Computed values

When Ag2CuBr2Cl (Cmc2_1) is calculated with HSE, the theoretical band gap is 1.80 eV.
We ran r2SCAN+U on Co2PaOsO8 (Cmmm) and found that its EFG tensor eigenvalue Vzz for Co is -9.29 ×10²¹ V/m², its ηQ(Co) is 0.44, its magnitude of e²qQ/h at the Co site is 94.3 MHz and its position of the highest-frequency peak in the cobalt NQR spectrum is 19.8 MHz.
When LuRh3B2 (P6/mmm) is calculated with r²SCAN, the shortest Rh–B distance is 2.19 Å and the shortest Lu–B distance is 3.09 Å.
When ScV2 (I4/mmm) is calculated with r²SCAN, the L* is 78, the a* value is 0.00, the CIELAB yellow-blue coordinate b* is -1 and the chroma in the CIE L*a*b* colour space is 1.
When ScTiCu4ZnAl (P4/mmm) is calculated with r²SCAN, the EFG tensor eigenvalue Vzz for Zn is 1.38 ×10²¹ V/m², the ηQ(Zn) is 0.00, the magnitude of e²qQ/h at the Zn site is 4.06 MHz, the position of the highest-frequency peak in the zinc NQR spectrum is 1.22 MHz, the EFG tensor eigenvalue Vzz for Al is -0.39 ×10²¹ V/m² and the ηQ(Al) is 0.00.
We ran r2SCAN+rVV10 on Rb3NaAu2Sb2 (Pm) and found that its mean Bader charge on rubidium atoms is 0.73 e, its mean Bader charge on sodium atoms is 0.82 e, its mean Bader charge on gold atoms is -0.70 e and its mean Bader charge on antimony atoms is -0.81 e.
When Ba2Pd6PtP (C2/m) is calculated with r²SCAN, the ε2 at 3 eV excluding the intraband (Drude) term is 11 and the ε2 at 5 eV excluding the intraband (Drude) term is 5.0.
When Sc8Se3S4 (C2/m) is calculated with r²SCAN, the Sc 3d PDOS at EF (states/eV/Sc atom) is 0.75, the Se 4p PDOS at EF (states/eV/Se atom) is 0.051 and the S 3p PDOS at EF (states/eV/S atom) is 0.039.
We ran r2SCAN+rVV10 on C2H8I3NSn (Pna2_1) and found that its N 2p electron count per atom (filled states) is 3.1, its normalized first moment of the occupied N 2p projected density of states about the VBM is -8.65 eV, its H 1s electron count per atom (filled states) is 0.5, its normalized first moment of the occupied H 1s projected density of states about the VBM is -6.31 eV, its Sn 5s electron count per atom (filled states) is 2.0 and its normalized first moment of the occupied Sn 5s projected density of states about the VBM is -5.39 eV.
When NaCuNi2F8 (Cmmm) is calculated with r2SCAN+U, the volume per atom is 11.4 Å³/atom.
When CsAgMnSe2 (I-4m2) is calculated with r2SCAN+rVV10, the shortest Ag–Se distance is 2.64 Å, the shortest Mn–Se distance is 2.64 Å and the shortest Cs–Se distance is 3.71 Å.
When ScCu2Si (Cmcm) is calculated with r²SCAN, the volume per atom is 14.5 Å³/atom.
When ZnSi64 (P-43m) is calculated with r²SCAN, the energy above the ground-state hull is 39 meV/atom, the energy of cohesion is 4.58 eV per atom and the density is 2.38 g/cm3.
When Cs2OsO5 (Fmm2) is calculated with r2SCAN+rVV10 shifted to the HSE06 gap, the real part of the refractive index for E ∥ a at 589 nm is 1.95, the refractive index for 589 nm light polarised parallel to the b-axis is 2.18 and the refractive index nc at 589 nm is 1.87.
We ran r2SCAN+rVV10 on CsK2AgS2 (Pnnm) and found that its S 3p electron count per atom (filled states) is 5.3 and its normalized first moment of the occupied S 3p projected density of states about the VBM is -0.96 eV.
We ran r2SCAN+rVV10 on USe2Br2 (C2/m) and found that its size of the spin moment per uranium atom with spin-orbit interaction included is 1.88 Bohr magnetons.
When Ti4Cr2In5 (P2/m) is calculated with r²SCAN, the ħω_p is 2.33 eV, the root mean square (RMS) electron velocity on the Fermi surface is 2.94 ×10⁵ m/s, the ρ0 × λ is 29.4 ×10⁻¹⁶ Ω m², the plasma frequency along the direction where it is lowest is 1.20 eV, the maximum plasma energy ħω_p is 3.53 eV and the product of resistivity and electron mean free path along the most favourable axis is 14.4 ×10⁻¹⁶ Ω m².
We ran r2SCAN shifted to the HSE06 gap on GdRuO4 (P-1) and found that its refractive index nc at 589 nm is 3.16, its refractive index at 589 nm nearly normal to the bc plane is 3.52 and its principal refractive index at 589 nm approximately along b* is 3.68.
When Sr3HoRhO6 (R-3c) is calculated with r2SCAN shifted to the HSE06 gap, the n(E ⊥ c) at 589 nm is 2.04 and the refractive index nc at 589 nm is 2.16.
When BaPd3Sn (Imma) is calculated with r²SCAN, the reflectance trough wavelength is 620 nm and the reflectance R(λ_dip) is 48 %.
When BaAgB9O15 (R3c) is calculated with r²SCAN, the formation energy is -2.56 eV per atom.
When Ba3MgPtO6 (R-3c) is calculated with r²SCAN, the energy above the ground-state hull is 0.0 meV/atom, the energy of cohesion is 5.20 eV per atom, the density is 7.14 g/cm3 and the heat of formation with spin-orbit effects included is -2.427 eV per atom.
We ran r²SCAN on HfH2S (R3m) and found that its ΔE(VB1–VB2) is 2.29 eV.
We ran r2SCAN+rVV10 on Tl2AsHS4 (P1) and found that its Tl 6s electron count per atom (filled states) is 1.9, its normalized first moment of the occupied Tl 6s projected density of states about the VBM is -4.07 eV, its Tl 6p electron count per atom (filled states) is 0.9, its As 4s electron count per atom (filled states) is 1.4, its normalized first moment of the occupied As 4s projected density of states about the VBM is -12.94 eV and its As 4p electron count per atom (filled states) is 2.8.